| formula | system | theory | reaction entropy ΔSr (298 K, 1 bar) [J/(mol K)] | ΔZPE of reaction [kJ/mol] |
|---|---|---|---|---|
| gas-phase reaction MoF6 + SiH(NH2)3 → MoHF5 + SiF(NH2)3 | second reactant: a molecular model of a hydride on nitride; surface modeled: silicon nitride | ωB97X-D3(BJ) | 22.0 | 2.6 |